DFT results

La6C2NF3 (space group C2/m) | DFT-r2SCAN | ΔHf: -1.89 eV atom⁻¹
PS2F (space group Pnna) | r2SCAN+rVV10 | ΔHf: -0.90 eV atom⁻¹
Ru2Si3 (space group Pbcn) | DFT-r2SCAN | ΔHf: -0.62 eV atom⁻¹
BaMg2MnTe4 (space group Cmcm) | r2SCAN+rVV10 | ΔHf: -1.11 eV atom⁻¹
NbAgAu (space group P4/nmm) | DFT-r2SCAN | ΔHf: -0.11 eV atom⁻¹
Cs6VF12 (space group R-3) | DFT-r2SCAN | ΔHf: -2.78 eV atom⁻¹
YSbO3 (space group R3m) | DFT-r2SCAN | ΔHf: -2.60 eV atom⁻¹
ScPdSn (space group P-62c) | DFT-r2SCAN | ΔHf: -0.88 eV atom⁻¹
KNaMn2F6 (space group Cm) | r2SCAN+U | ΔHf: -2.99 eV atom⁻¹
CsRb2Sb2Cl9 (space group P-3m1) | r2SCAN+rVV10 | ΔHf: -1.67 eV atom⁻¹
Sc3Ru2Ir (space group P-3m1) | DFT-r2SCAN | ΔHf: -0.78 eV atom⁻¹
Ba8Bi6O21 (space group P-1) | DFT-r2SCAN | ΔHf: -2.06 eV atom⁻¹
Rb4CaU3S12 (space group Im-3m) | r2SCAN+rVV10 | ΔHf: -1.54 eV atom⁻¹
Mg2RhPt5 (space group Pbam) | DFT-r2SCAN | ΔHf: -0.57 eV atom⁻¹
C8H20Cl3NPd (space group Immm) | r2SCAN+rVV10 | ΔHf: -0.28 eV atom⁻¹
Sr2MgAu4Si3 (space group P-4m2) | DFT-r2SCAN | ΔHf: -0.57 eV atom⁻¹